Computed values

r2SCAN meta-GGA run on HfWRe2N6(0 0 1) slab (C2221, No. 20) finished: ionisation energy = 3.22 eV
AMSET without the carriers' screening of phonons (r2SCAN's bands fitted to HSE06's, with spin-orbit coupling) run on MgCdSb4 (F222, No. 22), temperature: 600, bands: hse06, carriers: holes, doping: 19 finished: polar optical phonon (POP) fraction of intrinsic hole scattering at 600 K = 85 %, Fröhlich scattering rate for holes in the pristine material at 600 K = 57.2 per ps, Seebeck coefficient calculated with AMSET at 600 K and a hole concentration of 10¹⁹ cm⁻³ = 452 uV/K
Boltzmann equation in PET-MAD, on a structure that the potential relaxed and DFT didn't run on MgTa2O6 (P42/mnm, No. 136), temperature: 300 finished: relative coherence contribution to the lattice thermal conductivity at 300 K (BTE, machine-learned potential) = 17.03 %, relative contribution of four-phonon processes to the scattering of heat-carrying modes at 300 K, from the Boltzmann transport equation with a machine-learned potential = 15.2 %, phonon mean free path at which the normalized cumulative κ_L reaches 0.5 (BTE with an MLFF, T = 300 K) = 7.0 nm, BTE-calculated a-axis lattice thermal conductivity κ_L at T = 300 K using a machine learning potential (MLP) = 3.70 W m⁻¹ K⁻¹, lattice thermal conductivity along the b axis at 300 K from the Boltzmann transport equation with a machine-learning potential = 3.70 W m⁻¹ K⁻¹, κ_L along c at 300 K (MLIP-BTE) = 3.81 W m⁻¹ K⁻¹
r2SCAN+rVV10 run on CsSrAsSe4 (P212121), (100) surface finished: ionisation energy = 4.13 eV
r2SCAN+rVV10 run on Ga2SnTe4 (P4/n) finished: density = 5.82 g/cm³, cohesive energy = 3.11 eV/atom
r2SCAN meta-GGA run on Ir3ZnGa4(1 0 3) slab (P-4n2, No. 118) finished: surface energy σ = 1.33 J m-2
r2SCAN+DMFT at 600 K with no U on the anions, paramagnetic, from the conductivity under 0.5 eV run on Ba3LaTi4O12 (R32, No. 155) finished: ħω_p (DMFT, σ(ω) integrated from 0 to 0.5 eV) = 2.17 eV
r2SCAN+rVV10 run on Cu2Be13Te14(11-22) slab (P3m1, No. 156) (remark: perhaps lowered by a distortion) finished: surface energy σ = 0.65 J m-2
r2SCAN+U run on Fe2CrVO6 (R3, No. 146) finished: cell volume per atom = 10.1 A^3/atom
r2SCAN meta-GGA run on CaAg2Si2(1 1 1) slab (Pmma, No. 51) finished: vacuum work function = 3.96 eV
r2SCAN meta-GGA run on SrCu2P2 (I4/mmm, No. 139) finished: computed energy gap = 0.00 eV
r2SCAN meta-GGA run on La2YGa3O9 (P3c1, No. 158) finished: heat of formation = -2.95 eV/atom